Calculated properties

GaAl (C2/m), +2% biaxial strain in the (001) plane by PBEsol (remark: doubtful: the k-mesh, or the interpolation on it, may be too coarse) → density of states within about 0.2 eV of the Fermi level 0.385 states/eV per atom
calcium nitride chloride (Ca2NCl) (R-3m), under uniaxial strain of -3% in the [0001] direction by PBEsol → static dielectric constant 13
In3GaN3As (P3m1) by PBEsol → lattice constant a 3.570 Å, lattice constant c 12.30 Å, density 6.496 g/cm³, mean distance to the nearest neighbour 2.186 Å, shortest distance from N to its first shell of neighbours 2.112 Å, longest distance from N to its first shell of neighbours 2.203 Å
magnesium monosulfide (MgS) (P6_3mc) by WC → electron effective mass 0.24 electron masses